Calculated properties

crystal, space group, case, functional, remark, result
vanadium ditelluride, -, "2D sheet, under an in-plane biaxial strain of +3%", DFT-PBEsol, doubtful, mean density of states in a window of roughly ±0.2 eV centred on E_F 0.604 states/eV per atom; energy relative to the unstrained structure 11.55 meV per atom
CoRuNb, "Imma, No. 74", under biaxial strain of +2% in the (100) plane, AM05, -, mean density of states in a window of roughly ±0.2 eV centred on E_F 1.421 states/eV per atom
CuAgEu2P2, "P-6m2, No. 187", -, DFT-PBE, doubtful, mean density of states in a window of roughly ±0.2 eV centred on E_F 0.127 states/eV per atom; spin polarization ratio near the Fermi energy 79.68 %
PbSi3, "R3m, No. 160", -, SCAN, -, mean density of states in a window of roughly ±0.2 eV centred on E_F 0.054 states/eV per atom
Nb3As, Pm-3n, +3.38% shear strain between [001] and [110], DFT-PBE, doubtful, mean density of states in a window of roughly ±0.2 eV centred on E_F 0.471 states/eV per atom
TiReS4, P-6m2, at 4 GPa, r²SCAN+rVV10, -, mean density of states in a window of roughly ±0.2 eV centred on E_F 0.713 states/eV per atom
SnNiCu2, "Amm2, No. 38", uniaxial strain ε = +2.25% along [100], DFT-PBEsol, -, mean density of states in a window of roughly ±0.2 eV centred on E_F 0.423 states/eV per atom; energy relative to the unstrained structure 3.510 meV per atom; applied uniaxial stress (σ > 0 for tension) 3.818 GPa
SnAl, "P-6m2, No. 187", -, WC, -, mean density of states in a window of roughly ±0.2 eV centred on E_F 0.411 states/eV per atom